DFT results

Task: estimate the HSE06 result for CrRhPtPd intermetallic (P4mm) (+3% biaxial strain parallel to (100), zero out-of-plane strain).
Answer: total magnetic moment per atom 0.00 μB per atom

Task: estimate the HSE06 result for cesium chromium telluride (CsCrTe2) (R3m) (-1% equibiaxial strain in (0001)).
Answer: total magnetic moment per atom 0.75 μB per atom

Task: estimate the HSE06 result for Ta7Co intermetallic (I4/mmm).
Answer: total magnetic moment per atom 0.07 μB per atom

Q: What does PBEsol give for Hf3Zr2CrN6 (P2/m) (-1% uniaxial strain along [100])?
A: The total magnetic moment per atom is 0.00 μB per atom.

Q: What does PBEsol give for cesium scandium manganese iodide (CsScMnI6) (P312) (-3% equibiaxial strain in (0001))?
A: The total magnetic moment per atom is 0.56 μB per atom.

Task: estimate the PBEsol+U+SOC result for calcium nickel nitride (Ca2NiN2) (I4/mmm) (strained +3.6% in shear between [001] and [110]).
Answer: total magnetic moment per atom 0.00 μB per atom

Q: What does WC give for TaNb2Co8Al intermetallic (R3m) ((11-20)-layered antiferromagnetic order) (remark: doubtful)?
A: The total magnetic moment per atom is 0.00 μB per atom.

Task: estimate the PBEsol result for MnFe3 intermetallic (P63/mmc) (remark: doubtful).
Answer: total magnetic moment per atom 0.12 μB per atom

Task: estimate the r²SCAN+SOC result for CrAl (Fd-3m).
Answer: total magnetic moment per atom 0.00 μB per atom

Q: What does r2SCAN give for V3Mn4Ga intermetallic (Pmmm) (remark: doubtful)?
A: The total magnetic moment per atom is 0.53 μB per atom.

Task: estimate the LDA result for GdHgGa intermetallic (P63/mmc) (under uniaxial strain of +2% in the [1-100] direction).
Answer: total magnetic moment per atom 2.41 μB per atom

Q: What does PBEsol give for MnOs4Co2Pd intermetallic (I4/mmm)?
A: The total magnetic moment per atom is 0.63 μB per atom.

In experiments on unstrained MnCo2Al (Fm-3m), the saturation moment per atom is 1 μB.
Task: estimate the PBEsol result for MnCo2Al intermetallic (Fm-3m) (+1.5% biaxial strain parallel to (001), zero out-of-plane strain).
Answer: total magnetic moment per atom 1.01 μB per atom

Task: estimate the PBEsol result for europium cobalt phosphide (EuCo4P3) (P4/mmm).
Answer: total magnetic moment per atom 0.86 μB per atom

Q: What does WC give for cesium rubidium nickel fluoride (CsRbNiF5) (Imm2)?
A: The total magnetic moment per atom is 0.12 μB per atom.

Task: estimate the PBEsol+SOC result for ReFeRhGe (F-43m).
Answer: total magnetic moment per atom 0.64 μB per atom

Q: What does BLYP give for Au3Ni5 intermetallic (I-4m2) (moments aligned ferromagnetically)?
A: The total magnetic moment per atom is 0.28 μB per atom.

Task: estimate the vdW-DF2 result for Ni5Cu (P-6m2) (-0.75% biaxial strain in the (0001) plane).
Answer: total magnetic moment per atom 0.40 μB per atom

Task: estimate the MS2 result for Ba2SrIrO6 (Fm-3m).
Answer: total magnetic moment per atom 0.30 μB per atom

Q: What does PBEsol give for iron cobalt nickel boride (Fe2CoNiB4) (Amm2) (-1% equibiaxial strain in (010))?
A: The total magnetic moment per atom is 0.16 μB per atom.

Q: What does PBEsol+U give for manganese mercury chloride (MnHgCl2) (C2/m)?
A: The total magnetic moment per atom is 0.00 μB per atom.

Q: What does r2SCAN give for Mn3Ni5 intermetallic (Cmmm) (under uniaxial strain of +2% in the [010] direction)?
A: The total magnetic moment per atom is 1.81 μB per atom.

In experiments on UNiGa (P-62m), the saturation moment per atom is 0.433 μB (single crystal, along c).
Q: What does HSE06 give for UNiGa intermetallic (P-62m) (remark: doubtful: it relaxed to a cell whose proportions differ from the given one's by over 8%)?
A: The total magnetic moment per atom is 0.72 μB per atom.

Q: What does HSE06 give for strontium cobalt gallium oxide (Sr2CoGa2O6) (C2/m)?
A: The total magnetic moment per atom is 0.27 μB per atom.